Formula & Case & Functional & Remark & Result \\
\hline
non-crystalline HfO$_{2}$ with an areal fluorine density of 6.7 atoms nm⁻² & reaction MoOCl4 → MoOCl3* + Cl* (with one of the surface's O pulled off it and onto the Mo in the product's settled form), lateral cell area 1.19 nm², under 10 Pa of gas & transition-state theory on r2SCAN+rVV10 & this method missed its lab check on sticking probabilities; a lower path may exist; an unconfirmed saddle; one patch of a glass that a learned potential made; the slab has a lower form; with estimated vibrations & Arrhenius activation energy referenced to the adsorbed state at 250 °C 0.95 eV; log10 of the prefactor of the reaction from the adsorbed state in s⁻¹ at 250 °C 12.8; log k (base 10, k in s⁻¹) for the surface reaction from the adsorbed state at 250 °C 3.6; common logarithm of the rate coefficient for the reverse process (per second) at 250 °C 0.0; log10 of the site-normalized forward reaction rate in s⁻¹ at 250 °C, treating the reaction as irreversible 3.5 \\
amorphous WO$_{3}$, OH coverage 4.1 nm⁻² (native WOx model) & reaction [C4H9O3P]H* + HfCl4 → [C4H9O3P]HfCl3* + HCl at a full inhibitor layer of butylphosphonic acid (bound by BuPO3H2 + OH* → PC4H10O3* + H2O; 1.4 per nm²), lateral cell area 1.46 nm², under 10 Pa of gas & transition-state theory on rev-vdW-DF2//r2SCAN+rVV10 & not checked against measurements; an unconfirmed saddle; one patch of a glass that a learned potential made; with estimated vibrations & Arrhenius activation energy referenced to the adsorbed state at 250 °C 0.38 eV; log k (base 10, k in s⁻¹) for the surface reaction from the adsorbed state at 250 °C 9.3; log10 of the reaction probability per surface collision at 250 °C -0.1 \\
bare (100) face of TiN & reaction [C4H9S]* + InMe3 → Me* + [C4H9S]InMe2 (InMe3 = trimethylindium) at a full inhibitor layer of butanethiol (bound by BuSH → C4H9S* + ½ H2; 5.6 per nm²), less one molecule per cell,, lateral cell area 1.78 nm², under 10 Pa of gas & transition-state theory on r2SCAN+rVV10 & not checked against measurements; from a constrained structure, not a true saddle; its electronic state is in doubt; the products lie above the transition state; the reference layer relaxed to a lower form; the top may be a constrained point on the way into the layer; with estimated vibrations & Arrhenius activation energy referenced to the adsorbed state at 250 °C 0.42 eV; log10 of the prefactor of the reaction from the adsorbed state in s⁻¹ at 250 °C 11.2; log k (base 10, k in s⁻¹) for the surface reaction from the adsorbed state at 250 °C 7.2 \\
clean Co(0001) & reaction [C3H9O3Si]* + HfCl4 → Cl* + [C3H9O3Si]HfCl3* at a full inhibitor layer of trimethoxy(propyl)silane (bound by Si(nPr)(OMe)3 → SiC6H15O3* + ½ H2; 1.4 per nm²), less one molecule per cell,, lateral cell area 1.47 nm², under 10 Pa of gas & transition-state theory on r2SCAN+rVV10 & not checked against measurements; a higher saddle may lie on the way; from a constrained structure, not a true saddle; with estimated vibrations & Arrhenius activation energy referenced to the adsorbed state at 250 °C 0.04 eV; log10 of the prefactor of the reaction from the adsorbed state in s⁻¹ at 250 °C 13.1; log k (base 10, k in s⁻¹) for the surface reaction from the adsorbed state at 250 °C 12.8; common logarithm of the rate coefficient for the reverse process (per second) at 250 °C 7.3; log10 of the reaction probability per surface collision at 250 °C 0.0 \\
NH$_{2}$/OH/NH-terminated amorphous Si$_{2}$N$_{2}$O (1.7, 3.4 and 3.4 groups/nm², respectively) & reaction O-H* + RuCp2 → O-Ru(C5H5)* + CpH (RuCp2 = bis(cyclopentadienyl)ruthenium), lateral cell area 1.18 nm², under 10 Pa of gas & transition-state theory on r2SCAN+rVV10 & this method missed its lab check on sticking probabilities; its edge-sharing tetrahedra may be unusually reactive; one patch of a glass that a learned potential made; the slab has a lower form & Arrhenius activation energy referenced to the adsorbed state at 250 °C 2.18 eV; log10 of the prefactor of the reaction from the adsorbed state in s⁻¹ at 250 °C 12.4; log k (base 10, k in s⁻¹) for the surface reaction from the adsorbed state at 250 °C -8.6; common logarithm of the rate coefficient for the reverse process (per second) at 250 °C 5.9; log10 of the site-normalized forward reaction rate in s⁻¹ at 250 °C, treating the reaction as irreversible -14.2 \\
bare cubic TaN(100), distorted & reaction [C4H9O3P]H* + MoCl5 → [C4H9O3P]MoCl4* + HCl at a full inhibitor layer of butylphosphonic acid (bound by BuPO3H2 → PC4H10O3* + ½ H2; 5.2 per nm²), 1.54 nm² cell, gas at 10 Pa & transition-state theory on rev-vdW-DF2//r2SCAN+rVV10 & not checked against measurements; each molecule is taken to wait as the bound ion; its electronic state is in doubt; the adsorbed precursor is ionized, so this holds only at about one per cell; the ideal slab's distortion is peculiar to this cell; with estimated vibrations & Arrhenius activation energy referenced to the adsorbed state at 400 °C 2.98 eV; log k (base 10, k in s⁻¹) for the surface reaction from the adsorbed state at 400 °C -11.9 \\
clean Pt(111) & reaction MoO2Cl2 → MoO2Cl* + Cl* at a full inhibitor layer of butylphosphonic acid (bound by BuPO3H2 → PC4H10O3* + ½ H2; 4.8 per nm²), less one molecule per cell,, lateral cell area 1.67 nm², under 10 Pa of gas & transition-state theory on optB88-vdW//r2SCAN+rVV10 & not checked against measurements; an unconfirmed saddle; the reference layer relaxed to a lower form; with estimated vibrations & Arrhenius activation energy referenced to the adsorbed state at 400 °C 0.90 eV; log k (base 10, k in s⁻¹) for the surface reaction from the adsorbed state at 400 °C 6.5; common logarithm of the rate coefficient for the reverse process (per second) at 400 °C 10.7; log10 of the site-normalized forward reaction rate in s⁻¹ at 400 °C, treating the reaction as irreversible 4.2 \\
AlN(0001), with NH2 on three in four of the top Al atoms and NH3 on the rest, carrying the product of N-H* + Ru(EtCp)(NC4H4) → N-Ru(EtCp)* + pyrrole & reaction Ru(EtCp)* + H2 → RuH(EtCp)* + H* (with that H on an atom that held the fragment), 1.00 nm² cell, gas at 10 Pa & transition-state theory on optB88-vdW//r2SCAN+rVV10 & not checked against measurements; the polar slab has an unscreened field; the precursor's own reaction is doubtful & Arrhenius activation energy referenced to the adsorbed state at 250 °C 1.01 eV; log k (base 10, k in s⁻¹) for the surface reaction from the adsorbed state at 250 °C 0.5; common logarithm of the rate coefficient for the reverse process (per second) at 250 °C 6.1; log10 of the site-normalized forward reaction rate in s⁻¹ at 250 °C, treating the reaction as irreversible -6.7 \\
bare Ru(0001) & reaction Ru(tmm)(CO)3 → C7H5O3Ru* + H* (by C-H scission; Ru(tmm)(CO)3 = tricarbonyl(trimethylenemethane)ruthenium) at a full inhibitor layer of butyltrihydroxysilane (bound by Si(nBu)(OH)3 → SiC4H11O3* + ½ H2; 5.1 per nm²), less one molecule per cell,, 1.57 nm² cell, gas at 10 Pa & transition-state theory on optB88-vdW//r2SCAN+rVV10 & not checked against measurements; an unconfirmed saddle; the reference layer relaxed to a lower form; with estimated vibrations & Arrhenius activation energy referenced to the adsorbed state at 250 °C 1.55 eV; log k (base 10, k in s⁻¹) for the surface reaction from the adsorbed state at 250 °C -2.5; common logarithm of the rate coefficient for the reverse process (per second) at 250 °C 7.4; log10 of the reaction probability per surface collision at 250 °C -14.4 \\
amorphous Ta$_{2}$O$_{5}$ surface with an OH density of 4.7 nm⁻² and chemisorbed O-MoH(C$_{5}$H$_{5}$)$_{2}$* formed when MoCp2H2 reacts at O-H* and releases H$_{2}$ & reaction MoH(C5H5)2* + H2 → MoH2(C5H5)2* + H* (with that H on an atom that held the fragment, and then MoC10H12 leaves to the gas), lateral cell area 1.27 nm², under 10 Pa of gas & transition-state theory on r2SCAN+rVV10 & not checked against measurements; a lower path may exist; one patch of a glass that a learned potential made; the precursor's own reaction is doubtful; the slab has a lower form & Arrhenius activation energy referenced to the adsorbed state at 250 °C 1.17 eV; log10 of the prefactor of the reaction from the adsorbed state in s⁻¹ at 250 °C 11.6; log k (base 10, k in s⁻¹) for the surface reaction from the adsorbed state at 250 °C 0.3; common logarithm of the rate coefficient for the reverse process (per second) at 250 °C 1.7; log10 of the reaction probability per surface collision at 250 °C -12.7 \\
Si(100)-(2×1), with one H on each dimer atom & reaction MoO2(acac)2 → MoC10H14O5* + O* (MoO2(acac)2 = bis(acetylacetonato)dioxomolybdenum), 2.36 nm² cell, gas at 10 Pa & transition-state theory on r2SCAN+rVV10 & this method missed its lab check on sticking probabilities & Arrhenius activation energy referenced to the adsorbed state at 250 °C 0.60 eV; log10 of the prefactor of the reaction from the adsorbed state in s⁻¹ at 250 °C 11.5; log k (base 10, k in s⁻¹) for the surface reaction from the adsorbed state at 250 °C 5.7; log10 of the site-normalized forward reaction rate in s⁻¹ at 250 °C, treating the reaction as irreversible -1.5 \\
amorphous SiO$_{2}$ after drying, with exposed, strained Si and a free OH coverage of 1.4 per nm² & reaction Ru(EtCp)2 → RuC14H17* + H* (Ru(EtCp)2 = bis(ethylcyclopentadienyl)ruthenium) at a full inhibitor layer of (dimethylamino)trimethylsilane (bound by SiMe3(NMe2) → SiC3H9* + C2H6N*; 0.7 per nm²), lateral cell area 1.45 nm², under 10 Pa of gas & transition-state theory on HSE06-D3(BJ)//r2SCAN+rVV10 & not checked against measurements; an unconfirmed saddle; one patch of a glass that a learned potential made; the slab has a lower form; with estimated vibrations & Arrhenius activation energy referenced to the adsorbed state at 250 °C 2.03 eV; log k (base 10, k in s⁻¹) for the surface reaction from the adsorbed state at 250 °C -8.5; common logarithm of the rate coefficient for the reverse process (per second) at 250 °C 1.1; log10 of the site-normalized forward reaction rate in s⁻¹ at 250 °C, treating the reaction as irreversible -12.5 \\
bare W(110) & reaction Hf(MeCp)2Me(OMe) → C14H19HfO* + H* (by C-H scission; Hf(MeCp)2Me(OMe) = methoxo(methyl)bis(methylcyclopentadienyl)hafnium) at a full inhibitor layer of butanethiol (bound by BuSH → C4H9S* + ½ H2; 6.1 per nm²), 1.48 nm² cell, gas at 10 Pa & transition-state theory on r2SCAN+rVV10 & not checked against measurements; from a constrained structure, not a true saddle; with estimated vibrations & Arrhenius activation energy referenced to the adsorbed state at 250 °C 7.12 eV; log10 of the prefactor of the reaction from the adsorbed state in s⁻¹ at 250 °C 10.7; log k (base 10, k in s⁻¹) for the surface reaction from the adsorbed state at 250 °C -57.9; log10 of the reaction probability per surface collision at 250 °C -72.3 \\
amorphous Al2O3 with 7.2 OH per nm² & reaction O-H* + MoO2Cl2 → O-MoO2Cl* + HCl at a full inhibitor layer of (dimethylamino)dimethyl(octyl)silane (bound by SiMe2(nOct)(NMe2) + H* → SiC10H23* + C2H7N; 2.7 per nm²), 1.11 nm² cell, gas at 10 Pa & transition-state theory on optB88-vdW//r2SCAN+rVV10 & not checked against measurements; an unconfirmed saddle; one patch of a glass that a learned potential made; the slab has a lower form; with estimated vibrations & Arrhenius activation energy referenced to the adsorbed state at 400 °C 1.41 eV; log k (base 10, k in s⁻¹) for the surface reaction from the adsorbed state at 400 °C 0.2; log10 of the reaction probability per surface collision at 400 °C -11.2 \\
hydroxylated monoclinic ZrO2(-111), with 4.5 bridging OH per nm², carrying the product of O-H* + MoO2(acac)2 → O-MoO2(acac)* + Hacac & reaction MoO2(acac)* + H2 → MoHO2* + Hacac, lateral cell area 1.33 nm², under 10 Pa of gas & transition-state theory on r2SCAN+rVV10 & not checked against measurements & Arrhenius activation energy referenced to the adsorbed state at 250 °C 1.48 eV; log10 of the prefactor of the reaction from the adsorbed state in s⁻¹ at 250 °C 11.5; log k (base 10, k in s⁻¹) for the surface reaction from the adsorbed state at 250 °C -2.8; common logarithm of the rate coefficient for the reverse process (per second) at 250 °C 8.4; E$_{a}$,des of the gaseous product at 250 °C (Arrhenius) 0.73 eV; log10 of the pre-exponential factor for product desorption in s⁻¹ at 250 °C 17.8 \\
bare Cu(111) & reaction AlHMe2 → AlMe2* + H* (AlHMe2 = hydridodimethylaluminium) at a full inhibitor layer of aniline (bound by aniline → C6H6N* + ½ H2; 5.4 per nm²), 1.48 nm² cell, gas at 10 Pa & transition-state theory on rev-vdW-DF2//r2SCAN+rVV10 & not checked against measurements; a lower path may exist; an inhibitor lifts off the surface, over an unknown barrier; from a constrained structure, not a true saddle; includes a rearrangement of the surface; the inhibitors move aside, over an unknown barrier; the top may be a constrained point on the way into the layer; with estimated vibrations & Arrhenius activation energy referenced to the adsorbed state at 250 °C 0.57 eV; log k (base 10, k in s⁻¹) for the surface reaction from the adsorbed state at 250 °C 7.5; log10 of the reaction probability per surface collision at 250 °C -6.0 \\
disordered RuO$_{2}$/Ru(0001) with 3.8 OH nm⁻², a stand-in for ruthenium's native oxide & reaction [C4H9O3P]H* + Ru(EtCp)2 → [C4H9O3P]Ru(EtCp)* + EtCpH (Ru(EtCp)2 = bis(ethylcyclopentadienyl)ruthenium) at a full inhibitor layer of butylphosphonic acid (bound by BuPO3H2 + OH* → PC4H10O3* + H2O; 3.8 per nm²), less one molecule per cell,, lateral cell area 1.57 nm², under 10 Pa of gas & transition-state theory on r2SCAN+rVV10 & not checked against measurements; from a constrained structure, not a true saddle; one patch of a glass that a learned potential made; the reference layer relaxed to a lower form; with estimated vibrations & Arrhenius activation energy referenced to the adsorbed state at 250 °C 2.17 eV; log10 of the prefactor of the reaction from the adsorbed state in s⁻¹ at 250 °C 13.5; log k (base 10, k in s⁻¹) for the surface reaction from the adsorbed state at 250 °C -7.4; common logarithm of the rate coefficient for the reverse process (per second) at 250 °C 3.2 \\
hexagonal-phase La$_{2}$O$_{3}$(0001) hydroxylated to 10.0 OH groups/nm² & reaction Ru(tmm)(CO)3 → RuC7H6O3* (in which the surface's O-H bond parts; Ru(tmm)(CO)3 = tricarbonyl(trimethylenemethane)ruthenium) at a full inhibitor layer of aniline (bound by aniline + OH* → C6H6N* + H2O; 3.3 per nm²), less one molecule per cell,, lateral cell area 1.20 nm², under 10 Pa of gas & transition-state theory on r2SCAN+rVV10 & not checked against measurements; the slab has a lower form; the surface has many forms, and lower ones may exist; with estimated vibrations & Arrhenius activation energy referenced to the adsorbed state at 250 °C 0.98 eV; log10 of the prefactor of the reaction from the adsorbed state in s⁻¹ at 250 °C 12.4; log k (base 10, k in s⁻¹) for the surface reaction from the adsorbed state at 250 °C 3.0; log10 of the site-normalized forward reaction rate in s⁻¹ at 250 °C, treating the reaction as irreversible -3.7 \\
clean Mo(110) & reaction MoCp2H2 → MoH(C5H5)2* + H* (MoCp2H2 = bis(cyclopentadienyl)dihydridomolybdenum) at a full inhibitor layer of acetic acid (bound by AcOH → C2H3O* + O* + ½ H2; 3.9 per nm²), lateral cell area 1.54 nm², under 10 Pa of gas & transition-state theory on r2SCAN+rVV10 & not checked against measurements; a higher saddle may lie on the way; a spectator ligand has slipped on or left its metal; with estimated vibrations & Arrhenius activation energy referenced to the adsorbed state at 250 °C 0.53 eV; log10 of the prefactor of the reaction from the adsorbed state in s⁻¹ at 250 °C 11.6; log k (base 10, k in s⁻¹) for the surface reaction from the adsorbed state at 250 °C 6.5 \\
H-terminated Ge(100)-(2×1), one H per surface dimer atom & reaction Ge-H* + SiCl4 → Ge-Cl* + SiHCl3, lateral cell area 1.28 nm², under 10 Pa of gas & transition-state theory on rev-vdW-DF2//r2SCAN+rVV10 & this method missed its lab check on sticking probabilities & Arrhenius activation energy referenced to the adsorbed state at 250 °C 1.32 eV; log k (base 10, k in s⁻¹) for the surface reaction from the adsorbed state at 250 °C -0.5; common logarithm of the rate coefficient for the reverse process (per second) at 250 °C -0.7; log10 of the reaction probability per surface collision at 250 °C -14.5 \\
bare C54-TiSi2(001) & reaction Si(nPr)(OMe)3 → C6H15O3Si* + H* (by C-H scission; Si(nPr)(OMe)3 = trimethoxy(propyl)silane), 1.57 nm² cell, gas at 10 Pa & transition-state theory on r2SCAN+rVV10 & this method missed its lab check on sticking probabilities; a lower, reacted state exists; includes a rearrangement of the surface; the slab has a lower form & Arrhenius activation energy referenced to the adsorbed state at 250 °C 1.12 eV; log10 of the prefactor of the reaction from the adsorbed state in s⁻¹ at 250 °C 13.2; log k (base 10, k in s⁻¹) for the surface reaction from the adsorbed state at 250 °C 2.4 \\
clean CoSi$_{2}$(111) terminated by a Si-Co-Si trilayer & reaction Hf(NMe2)4 → Hf(NMe2)3* + NMe2* (Hf(NMe2)4 = tetrakis(dimethylamido)hafnium) at a full inhibitor layer of (dimethylamino)trimethylsilane (bound by SiMe3(NMe2) → SiC5H14N* + H*; 2.7 per nm²), lateral cell area 1.10 nm², under 10 Pa of gas & transition-state theory on optB88-vdW//r2SCAN+rVV10 & not checked against measurements; a surface atom is drawn up, over an unknown barrier; from a constrained structure, not a true saddle; with estimated vibrations & Arrhenius activation energy referenced to the adsorbed state at 250 °C 4.32 eV; log k (base 10, k in s⁻¹) for the surface reaction from the adsorbed state at 250 °C -34.3; log10 of the reaction probability per surface collision at 250 °C -44.9 \\
amorphous Si3N4 with 4.3 NH2 and 4.3 NH per nm² & reaction N-H* + Mn(EtCp)2 → N-Mn(EtCp)* + EtCpH (Mn(EtCp)2 = bis(ethylcyclopentadienyl)manganese), 1.16 nm² cell, gas at 10 Pa & transition-state theory on optB88-vdW//r2SCAN+rVV10 & r2SCAN+rVV10 missed its lab check on sticking probabilities; crowded by its periodic images; includes a change of spin, on which the methods differ by about 1 eV; its edge-sharing tetrahedra may be unusually reactive; one patch of a glass that a learned potential made; the slab has a lower form & Arrhenius activation energy referenced to the adsorbed state at 250 °C 1.53 eV \\
bare (110) face of NiAl & reaction [C4H9S]* + HfCl4 → Cl* + [C4H9S]HfCl3 at a full inhibitor layer of butanethiol (bound by BuSH → C4H9S* + ½ H2; 6.5 per nm²), lateral cell area 0.92 nm², under 10 Pa of gas & transition-state theory on rev-vdW-DF2//r2SCAN+rVV10 & not checked against measurements; a higher saddle may lie on the way; an inhibitor lifts off the surface, over an unknown barrier; an unconfirmed saddle; with estimated vibrations & Arrhenius activation energy referenced to the adsorbed state at 250 °C 1.39 eV; log k (base 10, k in s⁻¹) for the surface reaction from the adsorbed state at 250 °C -0.9; common logarithm of the rate coefficient for the reverse process (per second) at 250 °C 1.8; log10 of the reaction probability per surface collision at 250 °C -15.6 \\